Computed values

TlCd₂Ca₂Li in Cmcm was studied in DFT (r2SCAN), where its E_form equals -0.35 eV atom⁻¹. Within DFT-PBE, Lu₂TlSCl₅ in P1̄ is found to have a theoretical density of 4.24 g/cm^3, an energy relative to competing phases of -5 meV/atom and a cohesive energy of the solid of 4.26 eV atom⁻¹. Within DFT (r2SCAN), Co₄Cu₃AgO₁₂ in Im3̄ is found to have a theoretical density of 6.84 g/cm^3, an energy relative to competing phases of 72 meV/atom, a cohesive energy of the solid of 4.25 eV atom⁻¹ and a DOS at E_F of 0.64 per eV per atom. Within r²SCAN+U, FeMnMgF₆ in C2/m is found to have a net magnetization of 0.56 Bohr magnetons per atom. Ba(OH)Cl·2H2O in P4/nmm was studied in DFT-PBEsol, where its V/N equals 11.7 Å^3/atom. Within DFT-PBE, Co₃VTa₂ in R3̄m is found to have an E_form of -0.28 eV atom⁻¹. MgN₆ in Fd3̄m was studied in hybrid DFT (HSE06), where its computed smallest valence-to-conduction band separation at the same k-point equals 5.74 eV. Within r²SCAN fit to orders, Co₂Cs₂O₅ in P3̄c1 (transition: Néel) is found to have a mean-field Néel temperature T_N from energy mapping of 2415 K, a paramagnetic Curie temperature θ_p by total-energy mapping of magnetic orders of -2296 K, a spin-wave bandwidth (total-energy mapping method) of 339 meV and a magnon velocity v_m by energy-mapping analysis of 111.0 km/s. BeCa₂F₆ in C2 was studied in hybrid DFT (HSE06), where its net magnetization equals 0.00 Bohr magnetons per atom. Within DFT (r2SCAN), AgCsC₂ in P4₂/mmc is found to have a net magnetization of 0.00 Bohr magnetons per atom. Within r²SCAN+rVV10, HgTl₂O₂ in C222₁ is found to have a rigidity modulus of 10.6 GPa and a Young's modulus of 28.3 GPa. Within DFT (r2SCAN), Lu12Mg3Ni2 in I4/mmm is found to have an E_form of -0.10 eV atom⁻¹.